Calculated properties

MACE-MPA-0 (machine-learned potential) predicts that Nb_Ru^{0} in Ta-Nb-W-Ru compound Ta2NbWRu2 in Cmmm (24-atom cell, from the pure elements) has an energy of formation of 0.30 eV.
SevenNet-0 (machine-learned potential) gives V_Ba^{0} in Ba2CuFO2 in R-3m (42-atom cell, from the pure elements) an energy of formation of 4.80 eV.